Simulation summary

Sn2GeSi [P3m1], neutral O interstitial, 32-atom cell; DFT (LDA); N(E) within ~0.4 eV of E_F: 0.136 states/eV per atom
LaNi2P2 [I4/mmm, No. 139], Pt substitutional on Ni, 1 in 10; DFT-PBE; unit-cell parameter a: 4.034 Å; unit cell dimension c: 9.709 Å; average bond length at the dopant site (4 nearest neighbors): 2.440 Å; relative change in mean atomic volume: 1.753 %
Cu2Al3, (0001) film, about 10 Å thick; DFT-PBE; work function Φ: 4.34 eV
SnMgO2(010) slab [P21/m, No. 11], 3.5 Å film; DFT-r2SCAN; calculated direct band gap: 2.163 eV
Hf2Nb2Mo2C5 [Cm]; DFT-PBEsol; N(E) within ~0.4 eV of E_F: 0.351 states/eV per atom
Ga2Al2SiO8(001) slab [C2/m, No. 12], 22.5 Å film; DFT-PBE; CBM depth below vacuum: 4.93 eV
Ti6AlSiC4 [P-6m2, No. 187], neutral vacant Al site, 48-atom cell; DFT-r2SCAN; average nearest-neighbor outward relaxation at the defect site: 0.005 Å; maximum host-atom displacement: 0.060 Å
RuTi, (110) surface slab, about 9 Å thick, with Ta for the outermost Ti; DFT-PBEsol; N(E) within ~0.2 eV of E_F: 0.592 states/eV per atom